{"compound": "strontium palladium silver antimonide Sr₂PdAg₃Sb₄", "space_group": "P4̄m2", "method": "r²SCAN", "lattice constant a [Å]": 4.689, "lattice constant c [Å]": 11.61}
{"compound": "gallium manganese tungsten oxide Ga₂MnWO₈", "space_group": "Cmmm", "system": "neutral O self-interstitial, 24-atom cell, from the pure elements", "method": "PBEsol", "defect formation energy [eV]": 1.93}
{"compound": "Rb3BAs2", "space_group": "C2/c", "method": "SevenNet-0 (machine-learned potential)", "remark": "doubtful: it relaxed to a cell whose proportions differ from the given one's by over 8%", "energy of formation [eV per atom]": -0.36}
{"compound": "ordered FeTe₁.₅Se₀.₅", "space_group": "Pm", "method": "HSE06", "lattice constant a [Å]": 5.116, "lattice constant b [Å]": 3.834, "lattice constant c [Å]": 6.152}
{"compound": "cadmium indium selenide", "space_group": "I4̄2m", "system": "neutral Cd vacancy, 28-atom cell", "method": "HSE06", "remark": "doubtful: the cell, or its vacuum, may be too small for this result", "computed widest gap near the Fermi level [eV]": 0.868, "computed gap between filled and empty levels [eV]": 0.868, "experimental value": "undoped CdIn2Se4 (α, P-42m): band gap = 1.55 eV (indirect, photoconductivity)"}
{"compound": "CuSbSe", "space_group": "Pnma", "system": "(010) surface, 10.2 Å film", "method": "LDA", "computed band gap [eV]": 0.00}
{"compound": "Li1 S2 Sb1", "space_group": "R3̄", "system": "neutral S vacancy (5-fold site), 48-atom cell, from the pure elements", "method": "PBEsol", "defect formation energy [eV]": 1.55}
{"compound": "B2 Ga2 In1 Sb5(112̄0) surface", "space_group": "R3m", "system": "6.1 Å film", "method": "PBEsol", "density of states within about 0.2 eV of the Fermi level [states/eV per atom]": 0.190}
{"compound": "scandium indium telluride ScInTe₂", "system": "slab cut parallel to the (101̄0) plane, about 11 Å thick (on the ordered crystal's own axes), with Tl for the outermost In", "method": "r²SCAN", "density of states within about 0.2 eV of the Fermi level [states/eV per atom]": 0.301}
{"compound": "molybdenum monoboride", "system": "slab cut parallel to the (100) plane, about 8 Å thick", "method": "HSE06", "density of states within about 0.2 eV of the Fermi level [states/eV per atom]": 0.485}
{"compound": "Ga2 S2 Te1", "space_group": "Cc", "method": "r²SCAN", "volume [Å³ per atom]": 26.1}
{"compound": "ordered AlAs₀.₄Sb₀.₆", "space_group": "R3m", "system": "neutral Al vacancy (site 1 of 5), 40-atom cell", "method": "LDA", "remark": "doubtful: the moment doesn't fit the electron count, so bands are partly filled on this k-mesh", "net spin moment of the cell [μB]": 0.770, "largest spin moment on one atom [μB]": 0.362}
{"compound": "Ba2HfNbO6", "space_group": "Fm-3m", "method": "r²SCAN", "bulk modulus [GPa]": 180}
{"compound": "CaLa2Ag2Al7", "space_group": "R3m", "method": "PET-OMAD-S (machine-learned potential)", "transverse speed of sound in a polycrystal [km/s]": 2.704, "elastic Debye temperature [K]": 328.6}
{"compound": "Y3Zn4Al7", "space_group": "C2/m", "system": "Hg substituting for Zn (9-fold site), 1 in 12", "method": "r²SCAN", "density of states within about 0.4 eV of the Fermi level [states/eV per atom]": 0.340}
{"compound": "As1 Cd1 P1 Sn1", "space_group": "I2₁2₁2₁", "method": "r2SCAN+SOC", "computed widest gap near the Fermi level [eV]": 0.318, "computed gap between filled and empty levels [eV]": 0.318}
{"compound": "β-tellurium(I) iodide", "system": "two-dimensional structure, 2 layers", "method": "rVV10", "computed band gap [eV]": 0.74, "experimental value": "bulk TeI (β, C2/m): band gap = 0.78 eV (single crystal, thermal gap from conductivity, electrical conductivity vs temperature)"}
{"compound": "intermetallic Pd₃AuCu₄Sn₄", "space_group": "I4mm", "method": "PBEsol", "volume [Å³ per atom]": 16.8}
{"compound": "zinc mercury bismuth iodide Zn₂HgBiI₃", "space_group": "Pm", "method": "TPSSh", "remark": "doubtful: it includes the strain energy of another functional's geometry", "energy of mixing from Hg3BiI3 and Zn3BiI3 in the Pm structure [meV/atom]": -11.63}
{"compound": "intermetallic Ru₆NiCu₂Al₅", "space_group": "P4mm", "system": "Fe-on-Ru substitution (site 3 of 6), 16.7% Fe", "method": "LDA", "density of states within about 0.4 eV of the Fermi level [states/eV per atom]": 0.940, "spin polarisation near the Fermi level [%]": -4.17, "net spin moment of the cell [μB]": 0.436, "largest spin moment on one atom [μB]": 0.360}
{"compound": "SrCa8Bi6", "space_group": "R-3", "system": "(10-11) surface, 14.8 Å film", "method": "vdW-DF3-opt1", "electron affinity [eV]": 3.11}
{"compound": "Na2AgTlF6", "space_group": "R3", "system": "In substituting for Tl, 1 in 4", "method": "WC", "remark": "doubtful: it includes the strain energy of another functional's geometry", "substitution energy [eV]": -2.73}
{"compound": "ordered MoSe₁.₂₅Te₀.₇₅", "space_group": "Pm", "method": "HSE06+D3(BJ)", "computed widest gap near the Fermi level [eV]": 1.184, "computed gap between filled and empty levels [eV]": 1.184}
{"compound": "BaScIrO6", "space_group": "P312", "method": "PBEsol", "volume [Å³ per atom]": 15.3}